DFT results

compound, symmetry, case, method, result
Ge2Br, P-3m1, -, HSE06, computed minimum direct band gap 0.72 eV; computed SOC-corrected band gap 0.59 eV
LiZn2GaO4, I-42m, "temperature: 300, grain: 20", r2SCAN, "largest principal value of the r2SCAN BTE lattice thermal conductivity tensor at 300 K 28.56 W m⁻¹ K⁻¹; isotopically pure average lattice thermal conductivity at 300 K (r2SCAN, BTE) 25.84 W m⁻¹ K⁻¹; four-phonon scattering fraction for heat-carrying modes at 300 K from the Boltzmann transport equation with r2SCAN 7.0 %; phonon mean free path at 50% cumulative lattice thermal conductivity at 300 K (BTE, r2SCAN) 104.8 nm; lattice contribution to the thermal conductivity along a at 300 K (Boltzmann transport, r2SCAN functional) 22.24 W m⁻¹ K⁻¹; κph(300 K) parallel to b from the Peierls–Boltzmann equation at the r²SCAN level 22.24 W m⁻¹ K⁻¹"